HSE06 on r2SCAN geometries predicts that InP (F-43m) with F on 3.12% of the P sites (6.1×10²⁰ cm⁻³) (periodic array of neutral dopants, at the undoped r2SCAN+rVV10 lattice, site symmetry mm2, no spin-orbit coupling) (remark: not checked against measurements; another form is close in energy, and other methods may prefer it) has a shift on doping of the lowest level into which the valence band edge splits of -0.102 eV, a spectral weight of the lowest level into which the valence band edge splits of 58 %, a shift on doping of the second-lowest level into which the valence band edge splits of 0.013 eV and a spectral weight of the second-lowest level into which the valence band edge splits of 30 %.
TASK on r2SCAN geometries predicts that MgZnO2:Mo (space group Pmc2₁) with Mo substituting 12.5% of Zn, [Mo_Zn] = 2.6×10²¹ cm⁻³ (long-range-ordered alloy, q = 0 dopant with periodic images, r2SCAN lattice of the undoped host, site point group m, no SOC) (remark: not checked against measurements; the host is distorted throughout the cell; another form is close in energy, and other methods may prefer it; the valence band edge is ill-defined) has a shift on doping of the lowest level into which the valence band edge splits (majority spin) of -0.548 eV, a spectral weight of the lowest level into which the valence band edge splits (majority spin) of 13 %, a shift on doping of the second-lowest level into which the valence band edge splits (majority spin) of -0.070 eV and a spectral weight of the second-lowest level into which the valence band edge splits (majority spin) of 39 %.
DFT (r2SCAN) predicts that crystalline germanium (Fd-3m) doped to 1.4×10²¹ cm⁻³ with substitutional vanadium (3.12 atomic percent) (neutral dopants arranged periodically, fixed undoped r2SCAN cell, without spin-orbit interaction, Ec evaluated at L) (remark: not checked against measurements) has a shift on doping of the lowest level into which the valence band edge splits (majority spin) of -0.309 eV, a spectral weight of the lowest level into which the valence band edge splits (majority spin) of 71 %, a shift on doping of the second-lowest level into which the valence band edge splits (majority spin) of 1.125 eV, a spectral weight of the second-lowest level into which the valence band edge splits (majority spin) of 9 %, a shift on doping of the third-lowest level into which the valence band edge splits (majority spin) of 1.616 eV and a spectral weight of the third-lowest level into which the valence band edge splits (majority spin) of 16 %.
TASK on r2SCAN geometries predicts that Si3Ge in the P-4m2 structure with 6.25% substitution of Ge by O (7.5×10²⁰ cm⁻³) (ordered alloy, periodic array of neutral dopants, at the undoped r2SCAN lattice, site symmetry mm2, no spin-orbit coupling) (remark: not checked against measurements; the valence band edge is ill-defined) has a shift on doping of the lowest level into which the valence band edge splits of -0.212 eV, a spectral weight of the lowest level into which the valence band edge splits of 71 %, a shift on doping of the second-lowest level into which the valence band edge splits of 0.738 eV and a spectral weight of the second-lowest level into which the valence band edge splits of 20 %.